brucite-type H₂ZnO₂, freestanding sheet, 1-layer by r²SCAN+D3(BJ) → IP 4.0 eV
W₂SSe₃ in Pmn2₁, orthorhombic, freestanding sheet, number of layers: 3 by PBE+D3(BJ) (remark: doubtful) → IP 5.2 eV
Al₂PAs(112̄0) in R3m, rhombohedral, slab thickness = 11.9 Å by GGA-PBE → IP 5.5 eV
GeS (germanium monosulfide), freestanding sheet by GGA-PBEsol → IP 5.2 eV
Ga₃PAs₂(010) in Imm2, orthorhombic, slab thickness = 5.9 Å by r²SCAN → IP 5.5 eV
lautite (CuAsS), (100) face, slab thickness = 11.3 Å by LDA → IP 4.6 eV
Bi4Sb2Te9 in C2/m, sheet, 1 layer by LDA → IP 5.3 eV
InB3P2Sb2 in R3m, (11-20) surface, 7.4 Å film by PBE+D3(BJ) → IP 4.9 eV